formula & space group & theory & result \\
\hline
BaSrHf3S8 & Cm & DFT (r2SCAN) & ρ 4.910 g/cc; average nearest-neighbor distance 2.593 Å; lattice parameter a 14.62 Å; unit-cell parameter b 7.606 Å; length of lattice vector c 6.517 Å; lattice angle β of the conventional cell 108.4 ° \\
cubic Ti2PdAg & Fm-3m & DFT (r2SCAN) & ρ 7.720 g/cc; average nearest-neighbor distance 2.787 Å; lattice parameter a 6.437 Å; mean bond length between the Ti site and its 8 nearest neighbours 2.787 Å \\